First-principles data

DFT-HSE06 predicts that Ga6P2As3Sb in P-4m2 (+2% biaxial strain in the (001) plane) has a calculated minimum direct energy gap of 1.154 eV, an energy relative to the unstrained structure of 6.874 meV atom⁻¹ and a half-trace of the in-plane stress tensor (compression negative) of 2.341 GPa. DFT (LDA) gives ordered ZnS0.25Se0.25Te0.5 in Cm, No. 8 (under uniaxial strain of -3% in the [010] direction) a calculated minimum direct energy gap of 0.162 eV. DFT-PBEsol gives BaPbCdO2Cl2 in Cm, No. 8 (remark: without LO-TO splitting) a top zone-centre optical mode of 525 1/cm. r²SCAN+D3(BJ) predicts that Na2PtI6 in R-3, No. 148 (under uniaxial strain of +1.5% in the [11-20] direction) (remark: without LO-TO splitting) has a top zone-centre optical mode of 177 1/cm. DFT-HSE06 gives CaZnGe in P63mc, No. 186 (P = 0.5 GPa) (remark: doubtful: it relaxed to a cell whose proportions differ from the given one's by over 8%) a frequency of the lowest Γ-point optical mode (negative values denote imaginary frequencies) of 59.05 1/cm. optB88-vdW predicts that MgAgF4 in I4/mcm has a near-Fermi-level density of states (DOS, window half-width ≈ 0.4 eV) of 0.409 states/eV per atom. DFT-PBEsol gives Ag3TiF7 in Cm, No. 8 (remark: without LO-TO splitting) a top zone-centre optical mode of 543 1/cm. DFT-HSE06 predicts that KNa2AuO2 in Pnnm, No. 58 has a calculated minimum direct energy gap of 3.505 eV.